First-principles data

MgNb₂N₄ [I4₁md, tetragonal] / r2SCAN meta-GGA / E_f: -1.1 eV per atom
LaMnSbO [P4/nmm, tetragonal] / r2SCAN+rVV10 / E_f: -2.0 eV per atom
K₃Fe₂Br₂Cl₇ [C2, monoclinic] / r2SCAN+U+rVV10 / E_f: -1.5 eV per atom
LaAc₃Fe₄O₁₂ [P4₂/mmc, tetragonal] / r2SCAN+U / E_f: -2.8 eV per atom